Computed values

According to EAM (force field), cubic TaW in #221 has a total energy with respect to the Cmmm structure of 27.02 meV atom⁻¹.